DFT results

compound	space group	theory	B$_{0}$ [GPa]	observed
monoclinic Te$_{5}$S	C2, monoclinic	r2SCAN+rVV10	23	-
orthorhombic GePS	Pnma, orthorhombic	DFT (r2SCAN)	25	-
monoclinic Fe$_{7}$TaO$_{12}$	C2/m, monoclinic	DFT (r2SCAN)	158	-
hexagonal Th$_{5}$Pb$_{3}$B	P6$_{3}$/mcm, hexagonal	DFT (r2SCAN)	76	-
orthorhombic Cs$_{2}$Te$_{2}$S	Pnma, orthorhombic	r2SCAN+rVV10	14	-
LaRh2B2	Fddd	DFT (r2SCAN)	171	-
orthorhombic CaPt$_{3}$O$_{6}$	Cmmm, orthorhombic	DFT (r2SCAN)	208	-
rhombohedral La$_{3}$Mg$_{2}$P$_{2}$S$_{2}$	R$\bar{3}$m, rhombohedral	r2SCAN+rVV10	81	-
orthorhombic Li$_{2}$GeSe$_{3}$	Cmc2$_{1}$, orthorhombic	r2SCAN+rVV10	32	-
cubic TeO$_{2}$	Fm$\bar{3}$m, cubic	DFT (r2SCAN)	181	TeO2 (tetragonal, P41212): bulk modulus 44.92 GPa (293 K, adiabatic, Hill average from single-crystal constants, ultrasonic pulse)
monoclinic Nb$_{2}$V$_{2}$C$_{3}$	C2/m, monoclinic	DFT (r2SCAN)	235	-
orthorhombic (NO)(BF$_{4}$)	Pnma, orthorhombic	r2SCAN+rVV10	23	-
monoclinic BaHgS$_{2}$	C2/m, monoclinic	DFT-PBEsol	20	-
NaCl-type ScS	-	DFT (r2SCAN)	107	-
tetragonal Cu$_{8}$Al	I4/mmm, tetragonal	DFT (r2SCAN)	158	-
monoclinic In$_{4}$Se$_{2}$S$_{3}$	C2/m, monoclinic	r2SCAN+rVV10	57	-